Simulation summary

## YRh3C in Pm-3m, electrons
r²SCAN + SOC results
remark: The undoped crystal's own electrons and holes change the coefficient by 10 μV/K or more up to 10²¹ per cm³ at 300 K, up to 10²¹ at 600 K and up to 10²¹ at 900 K, and the second set's often at heavier doping and lower temperature too. Those values hang on the overlap, and on giving electrons and holes the same relaxation time. r2SCAN can close a real gap. HSE06 gives these bands no gap
S (900 K, doping 1e+18 cm⁻³): -5 μV/K
S (900 K, doping 1e+19 cm⁻³): -5 μV/K
S (900 K, doping 1e+20 cm⁻³): -8 μV/K
S (900 K, doping 1e+21 cm⁻³): -28 μV/K

## MgHg2Se3 in Imm2
r²SCAN+rVV10 results
remark: without LO-TO splitting
highest-frequency Γ mode without LO–TO splitting: 288 cm^-1

## Hf₂N₂S in Immm
r2SCAN results
Frohlich constant for electrons: 1.16
electron polaron stabilization energy: 77 meV
effective mass of the electron polaron: 0.68 m0
hole Fröhlich parameter αh: 1.19
binding energy of the hole polaron: 78 meV
m_pol (holes): 0.73 m0

## Tb₃Au₃Sb₄ in I4̄3d, 600 K
r2SCAN results
wavenumber below which vibrational modes carry 50% of the heat current: 24 cm^-1
wavenumber below which vibrational modes carry 90% of the heat current: 66 cm^-1

## CaAsP in Pm, 300 K
r2SCAN results
κph: 4.2 W/m-K
isotope-pure lattice thermal conductivity (LTC): 4.2 W/m-K
lattice thermal conductivity at a crystallite size of 100 nm: 2.9 W/m-K
lattice thermal diffusivity αL: 2.4 mm²/s
constant-volume heat capacity: 1.76 MJ/(m³ K)
heat-capacity-weighted anharmonic linewidth-to-frequency ratio in percent: 1.7

## CuSi₂P₃ in Imm2
HSE06 + SOC results
undoped Seebeck coefficient α at 300 K (scattering rate ∝ DOS): -128 μV/K
undoped Seebeck coefficient α at 600 K (scattering rate ∝ DOS): -74 μV/K
undoped Seebeck coefficient α at 900 K (scattering rate ∝ DOS): -40 μV/K

## demicheleite-(I) (bismuth sulfoiodide) in Pnma, 300 K
r²SCAN+rVV10 results
median mean free path of heat-carrying phonons: 11 nm
median group velocity vg of the heat carriers: 1.2 km s⁻¹
median heat-carrier lifetime: 8.7 ps

## AgRhS₂ in R3̄m
HSE06 + SOC results
ni at 900 K: 1.3e+16 per cm³